Calculated properties

[r²SCAN] GaAl2As2Sb (Imm2, orthorhombic), (010) in-plane biaxial strain of +2.4%: cell parameter a = 4.227 Å, lattice constant b = 12.23 Å, c = 5.967 Å, mass density = 4.254 g/cm^3, mean NN distance = 2.509 Å, min. Al–1NN distance = 2.479 Å
[AM05] SrMgPdZn (R3m, rhombohedral): mean atomic volume = 24.0 Å³/atom
[RS-DDH] Sn2HfGeN4 (Cm): theoretical E_gap = 1.85 eV
[PBEsol] RbAlSe2 (I4/mcm, tetragonal): isotropically averaged refractive index n(λ → ∞) = 2.220, ne − no = 0.202
[r²SCAN] AgAl (Pnma, orthorhombic): density of states N(E) averaged over approximately EF ± 0.2 eV = 0.250 states/eV per atom
[MACE-MPA-0 (machine-learned potential)] Cr4N (Cmmm, orthorhombic), at a pressure of 5 GPa (remark: without LO-TO splitting): highest-frequency Γ mode without LO–TO splitting = 635 cm^-1
[r²SCAN] Sr4YSc7O16 (Pm, monoclinic): mean interatomic distance between yttrium and its 6 nearest neighbouring atoms = 2.245 Å, mean interatomic distance between scandium and its 6 nearest neighbouring atoms = 2.147 Å
[r²SCAN+rVV10] MoF5 (C2/c, monoclinic): total magnetic moment per atom = 0.17 μB/atom